DFT-HSE06 run on trigonal Ti-Nb-Ni-Zn compound TiNbNi2Zn2 (P-3m1, no. 164), pressurized to 10 GPa (remark: without LO-TO splitting) finished: top zone-centre optical mode = 335 1/cm
PET-MAD-S 1.6 (machine-learned potential) run on Hf2PbC (P63/mmc), +0.75% biaxial strain in the (0001) plane (remark: without LO-TO splitting) finished: top zone-centre optical mode = 562 1/cm
DFT-r2SCAN run on orthorhombic Ba1 O7 Te2 Zn1 (Ama2, no. 40), under biaxial strain of -2% in the (001) plane (remark: without LO-TO splitting) finished: top zone-centre optical mode = 808 1/cm
DFT-r2SCAN run on orthorhombic hafnium tantalum niobium carbide HfTaNbC2 (Imm2, no. 44), (001) plane strained biaxially by +2%, remaining dimensions unchanged (remark: without LO-TO splitting) finished: top zone-centre optical mode = 620 1/cm